Task: estimate the r²SCAN-D4/SMD//B3LYP-D4 result for the aqueous cleavage of the Ti-N bond of Ti(OOH)(OH)2-NHTi(OH)3 (a cluster model of titanium nitride in peroxide) by water (3 further explicit waters, in pure water, hydrolysis) (remark: this method missed its lab check; the change with temperature is unreliable; the metal has fewer neighbors than in many solids, so may react far more easily than its film; the metal may hold too few waters; ωB97M-V's barriers on metals are below measured ones; forms with a further bridge, which can be much lower, were left out).
Answer: log10 of the Eyring rate per bond in s⁻¹ (80 °C, in pure water) 10.0 and log10 of the Eyring rate per bond in s⁻¹ (160 °C, in pure water) 9.6

Q: What does LC-ωPBE-D3(BJ)/SMD//B3LYP-D4 give for the cleavage of the Si–Si bond in the Si cluster model SiH(SiH3)2-SiH3 by HF in water (3 further explicit waters, etchant at 1 mol/L, direct path with no adduct) (remark: this method missed its lab check; the change with temperature is unreliable)?
A: The log10 of the Eyring rate per bond in s⁻¹ (80 °C, 1 mol/L of etchant) is -7.9.

Task: estimate the r²SCAN-D4/SMD//B3LYP-D4 result for the wet-etch step in which aqueous F⁻ breaks the Ge-H bond of the germanium model cluster GeH(GeH3)(OH)-H (3 further explicit waters, etchant at 1 mol/L, associative path) (remark: this method missed its lab check; the change with temperature is unreliable; rough, as its top isn't a saddle; ωB97M-V's barriers for Ge and SiGe are far above those from measured etch rates).
Answer: log10 of the Eyring rate per bond in s⁻¹ (80 °C, 1 mol/L of etchant) -8.8

Task: estimate the ωB97M-V/C-PCM//B3LYP-D4 result for HF-mediated In–N bond scission in the InN model cluster InCl2(H2O)-NH2 in water (3 further explicit waters, etchant at 1 mol/L, a path on which the metal first binds the new group) (remark: this method missed its lab check; the change with temperature is unreliable; the metal has fewer neighbors than in many solids, so may react far more easily than its film; the metal may hold too few waters; ωB97M-V's barriers on metals are below measured ones).
Answer: log10 of the Eyring rate per bond in s⁻¹ (80 °C, 1 mol/L of etchant) 3.2

Task: estimate the LC-ωPBE-D3(BJ)/SMD//B3LYP-D4 result for the Si-O hydrolysis step in acidic wet etching of SiO2 (modeled by the Si(OSiH3)3-OSiH3 cluster) with aqueous H3O⁺ (3 further explicit waters, etchant at 1 mol/L, associative path) (remark: this method missed its lab check; the change with temperature is unreliable; the vibrations don't confirm a saddle; probably too high, as the hydronium must stay beside the bond).
Answer: log10 of the Eyring rate per bond in s⁻¹ (80 °C, 1 mol/L of etchant) -3.5 and log10 of the Eyring rate per bond in s⁻¹ (160 °C, 1 mol/L of etchant) -2.5

Task: estimate the LC-ωPBE-D3(BJ)/SMD//B3LYP-D4 result for HF-mediated Si–O bond hydrolysis in Si(OH)2F–OSi(OH)3 (SiO2 cluster model) in water (3 further explicit waters, etchant at 1 mol/L, associative path) (remark: this method missed its lab check; the change with temperature is unreliable).
Answer: log10 of the Eyring rate per bond in s⁻¹ (80 °C, 1 mol/L of etchant) -0.5

Q: What does r²SCAN-D4/SMD//B3LYP-D4 give for HF-induced Si–O bond rupture in the HSQ model compound SiH2(OH)–OSiH3 in aqueous media (3 further explicit waters, etchant at 1 mol/L, associative path) (remark: this method missed its lab check; the change with temperature is unreliable)?
A: The log10 of the Eyring rate per bond in s⁻¹ (80 °C, 1 mol/L of etchant) is 5.8.

Task: estimate the LC-ωPBE-D3(BJ)/SMD//B3LYP-D4 result for the aqueous cleavage of the Si-N bond of Si(NHSiH3)2F-NHSiH3 (a cluster model of silicon nitride) by OH⁻ (3 further explicit waters, etchant at 1 mol/L, associative path) (remark: this method missed its lab check; the change with temperature is unreliable; ωB97M-V's Si-N barriers are far below those from measured etch rates).
Answer: log10 of the Eyring rate per bond in s⁻¹ (80 °C, 1 mol/L of etchant) 2.4

Task: estimate the DLPNO-CCSD(T)/CBS//B3LYP-D4 plus ωB97M-V/SMD solvation result for the aqueous cleavage of the Al-O bond of [C2H8AlO8]⁺ (SMILES O=C1[O][Al+:1](<-[OH2])(<-[OH2])(<-[OH2])(<-[OH2:2])[O]C1=O, between its mapped atoms) by water (3 further explicit waters, in pure water, water exchange) (remark: this method missed its lab check; the change with temperature is unreliable; ωB97M-V's barriers on metals are below measured ones).
Answer: log10 of the Eyring rate per bond in s⁻¹ (80 °C, in pure water) 7.4 and log10 of the Eyring rate per bond in s⁻¹ (160 °C, in pure water) 6.9

Q: What does r²SCAN-D4/SMD//B3LYP-D4 give for Ge–Ge scission by HF in aqueous media (germanium modeled as the GeF3–GeH3 cluster) (3 further explicit waters, etchant at 1 mol/L, associative path) (remark: this method missed its lab check; the change with temperature is unreliable; ωB97M-V's barriers for Ge and SiGe are far above those from measured etch rates)?
A: The log10 of the Eyring rate per bond in s⁻¹ (80 °C, 1 mol/L of etchant) is -11.5.

Task: estimate the ωB97M-V/C-PCM//B3LYP-D4 result for the aqueous cleavage of the Mo-O bond of MoO2(OH)-OMoO2OH (a cluster model of MoO3) by NH3 (3 further explicit waters, etchant at 1 mol/L, a path on which the metal first binds the new group) (remark: this method missed its lab check; the change with temperature is unreliable; the metal has fewer neighbors than in many solids, so may react far more easily than its film; the metal may hold too few waters; ωB97M-V's barriers on metals are below measured ones; forms with a further bridge, which can be much lower, were left out).
Answer: log10 of the Eyring rate per bond in s⁻¹ (80 °C, 1 mol/L of etchant) 3.6

Q: What does ωB97M-V/C-PCM//B3LYP-D4 give for the aqueous cleavage of the Hf-O bond of Hf(OH)3-OHf(OH)3 (a cluster model of HfO2) by HBr (3 further explicit waters, etchant at 1 mol/L, its parts already together, a path on which the metal first binds the new group) (remark: this method missed its lab check; the change with temperature is unreliable; the metal has fewer neighbors than in many solids, so may react far more easily than its film; the metal may hold too few waters; ωB97M-V's barriers on metals are below measured ones; forms with a further bridge, which can be much lower, were left out)?
A: The log10 of the Eyring rate per bond in s⁻¹ (80 °C, 1 mol/L of preassociated etchant) is 3.6.

Q: What does ωB97M-V/C-PCM//B3LYP-D4 give for the aqueous cleavage of the Si-O bond of C6H18O3Si3 (SMILES C[Si]1(C)O[Si](C)(C)[O:2][Si:1](C)(C)O1, between its mapped atoms) by water (3 further explicit waters, in pure water, direct path with no adduct) (remark: this method missed its lab check; the change with temperature is unreliable)?
A: The log10 of the Eyring rate per bond in s⁻¹ (80 °C, in pure water) is -11.9 and the log10 of the Eyring rate per bond in s⁻¹ (160 °C, in pure water) is -9.2.

Q: What does PBE0-D3(BJ)/SMD//B3LYP-D4 give for the aqueous cleavage of the Si-H bond of SiH(SiH3)2-H (a cluster model of silicon) by water (helped by F⁻) (3 further explicit waters, etchant at 1 mol/L, associative path) (remark: this method missed its lab check; the change with temperature is unreliable)?
A: The log10 of the Eyring rate per bond in s⁻¹ (80 °C, 1 mol/L of etchant) is -4.0.

Task: estimate the PBE0-D3(BJ)/SMD//B3LYP-D4 result for HF-mediated Zr–O bond scission in the ZrO2 model cluster Zr(OH)3-OZr(OH)3 in water (3 further explicit waters, etchant at 1 mol/L, a path on which the metal first binds the new group) (remark: this method missed its lab check; the change with temperature is unreliable; the metal has fewer neighbors than in many solids, so may react far more easily than its film; the metal may hold too few waters; ωB97M-V's barriers on metals are below measured ones; forms with a further bridge, which can be much lower, were left out).
Answer: log10 of the Eyring rate per bond in s⁻¹ (80 °C, 1 mol/L of etchant) 6.0

Task: estimate the LC-ωPBE-D3(BJ)/SMD//B3LYP-D4 result for Si-C bond breaking by F⁻ in the water-solvated Si(CH3)2(OH)-CH3 cluster model of a low-dielectric-constant organosilicate (3 further explicit waters, etchant at 1 mol/L, direct path with no adduct) (remark: this method missed its lab check; the change with temperature is unreliable).
Answer: log10 of the Eyring rate per bond in s⁻¹ (80 °C, 1 mol/L of etchant) -16.2